DFT results

Ta<sub>3</sub>Ti<sub>2</sub>WRu<sub>6</sub> (Imm2, no. 44)
functional: r2SCAN+rVV10+SOC
remark: doubtful: it includes the strain energy of another functional's geometry
ΔE<sub>f</sub>: -0.5 eV per atom

La<sub>6</sub>ZnIn (I4/mmm, no. 139)
functional: r2SCAN
ΔE<sub>f</sub>: -0.2 eV per atom

Bi2SbGaTe6 (Pm)
functional: HSE06
remark: doubtful: it includes the strain energy of another functional's geometry
ΔE<sub>f</sub>: -0.2 eV per atom

monoclinic Mo₂WSTeSe₄ (Cm)
functional: rev-vdW-DF2
ΔE<sub>f</sub>: -0.6 eV per atom

AgIn2SbTe2 (Cmc21)
functional: PBEsol
ΔE<sub>f</sub>: -0.1 eV per atom

Pd5Ge (C2/m)
functional: r2SCAN
ΔE<sub>f</sub>: -0.3 eV per atom

ordered Mg<sub>0.5</sub>Cd<sub>0.5</sub>S (Cm, no. 8)
functional: PET-MAD-S 1.6 (machine-learned potential)
ΔE<sub>f</sub>: -1.3 eV per atom

CaY<sub>5</sub>Ag<sub>3</sub> (Amm2, no. 38)
functional: r2SCAN
ΔE<sub>f</sub>: -0.2 eV per atom

CoSe (R-3m, no. 166)
functional: MACE-MPA-0 (machine-learned potential)
remark: doubtful: it includes the strain energy of another functional's geometry
ΔE<sub>f</sub>: -0.3 eV per atom
lab value: CoSe (P63/mmc): formation enthalpy -14.6 kcal/mol, or -0.317 eV/atom (298 K)

Ta<sub>5</sub>W<sub>3</sub> (P4/mmm, no. 123)
functional: optB88-vdW
remark: doubtful: it includes the strain energy of another functional's geometry
ΔE<sub>f</sub>: -0.1 eV per atom

HfSeH2 (R-3m), sheet, 1 layer
functional: r2SCAN+D3(BJ)
ΔE<sub>f</sub>: -0.8 eV per atom

BaRhPd<sub>2</sub>Ga<sub>4</sub> (R-3m, no. 166)
functional: GAM
remark: doubtful: it includes the strain energy of another functional's geometry
ΔE<sub>f</sub>: -0.6 eV per atom

TlMnVCl<sub>6</sub> (P312, no. 149)
functional: PBEsol
ΔE<sub>f</sub>: -1.2 eV per atom

Mg6Y3ScCo4 (Cm)
functional: r2SCAN
ΔE<sub>f</sub>: -0.1 eV per atom

MgAg2GeTe4 (I-42m)
functional: SevenNet-l3i5 (machine-learned potential)
ΔE<sub>f</sub>: -0.3 eV per atom

Pd<sub>2</sub>AgCuIn (R3m, no. 160)
functional: PET-OMAD-S (machine-learned potential)
ΔE<sub>f</sub>: 0.0 eV per atom

Ti<sub>3</sub>V<sub>2</sub>N<sub>4</sub> (C2/m, no. 12)
functional: vdW-DF3-opt1
remark: doubtful: it includes the strain energy of another functional's geometry
ΔE<sub>f</sub>: -1.7 eV per atom

Ge<sub>4</sub>C (R-3m, no. 166)
functional: r2SCAN
ΔE<sub>f</sub>: 0.5 eV per atom

Ti2MoAu (P4/mmm)
functional: PBEsol
ΔE<sub>f</sub>: -0.4 eV per atom

Ni<sub>3</sub>Sn (Pmmn, no. 59)
functional: rMS-RPBEl
remark: doubtful: it includes the strain energy of another functional's geometry
ΔE<sub>f</sub>: -0.2 eV per atom
lab value: Ni3Sn (P63/mmc): formation enthalpy -97.3 kJ/mol (298 K)

Nb<sub>2</sub>Sn<sub>3</sub>S<sub>10</sub> (C2/m, no. 12)
functional: rVV10
ΔE<sub>f</sub>: -0.7 eV per atom

Sc<sub>3</sub>P<sub>2</sub> (Pnma, no. 62)
functional: PBEsol
ΔE<sub>f</sub>: -1.4 eV per atom

Sc<sub>7</sub>Co<sub>2</sub>Se<sub>2</sub> (Imm2, no. 44)
functional: PBEsol
ΔE<sub>f</sub>: -0.8 eV per atom

KRhSe2 (P-3m1)
functional: PET-MAD-S 1.6 (machine-learned potential)
ΔE<sub>f</sub>: -0.9 eV per atom